orthorhombic Pd3B (Pnma), (001) surface plane, film thickness 7.2 Å by DFT (PBE) (remark: doubtful: it includes the strain energy of another functional's geometry) => surface energy σ 1.43 J m⁻²
orthorhombic WMoO6 (Pmc21) by HSE06@PBE => calculated lowest direct bandgap 3.904 eV
monoclinic Hf3Zr3N6S2O (Cm) by MACE-MPA-0+D3(BJ) (machine-learned potential) => transverse elastic wave velocity in the polycrystal 2.878 km/s, Debye temperature from elastic wave velocities 405.3 K
rhombohedral MgIn2N2 (R-3m), (11-20) surface plane, film thickness 8.3 Å by DFT (PBE) => surface energy σ 1.10 J m⁻²
C11b MoSi2, (100) surface plane, film thickness 8.0 Å by DFT (PBEsol) => mean distance to the closest neighbouring atom 2.545 angstrom, z_max − z_min of the slab's atomic positions 6.247 angstrom, minimum atomic pair distance r_min 2.513 angstrom
LaSi2TaO8 (I-4m2), (100) surface, 10.3 Å film by DFT (PBE) (remark: doubtful: it includes the strain energy of another functional's geometry) => surface energy σ 0.35 J m⁻²
α-MoO3 (Pnma), 2D slab, layer count 1 by DFT-LDA => ionization energy 8.74 eV; vs experiment: MoO3 (Pnma): ionisation energy 9.5 eV
tetragonal HfZr2N3 (I4/mmm) by DFT (PBE) (remark: doubtful: it includes the strain energy of another functional's geometry) => ΔHf -1.79 eV per atom
rhombohedral LaAgF4 (R-3m) by DFT (PBEsol) => ΔHf -2.99 eV per atom
monoclinic In4As3Sb (Cm), neutral H(i), 32-atom supercell by r2SCAN meta-GGA => greatest distance moved by any host atom 0.605 angstrom
L21 MnNi2Si, (110) surface plane, film thickness 4.0 Å by DFT (PBE) => surface energy σ 1.46 J m⁻²
1T-HfS2, 2D slab, 2 monolayers by DFT-LDA => E_vac − E_CBM 5.40 eV
orthorhombic Al2Cu (Pmmm), (110) surface plane, film thickness 4.3 Å by MS2 => calculated band gap 0.00 eV; vs experiment: bulk Al2Cu (Al2Cu type, I4/mcm): band gap 0 eV (a metal, no gap)
tetragonal Cd2SeS (P-4m2), neutral S(Se), 32-atom supercell by DFT (PBEsol) => calculated largest eigenvalue gap in the neighborhood of the Fermi level 0.674 eV, calculated electronic gap between occupied and empty levels 0.674 eV
monoclinic NbWSe4 (C2/m), 2D slab, 2 monolayers by r2SCAN+D3(BJ) => energy of cleavage 0.49 J m⁻²
triclinic LiAg3Mg2C4O12 (P1) by DFT (PBEsol) (remark: doubtful) => hole effective mass (harmonic mean over directions) 6.235 m₀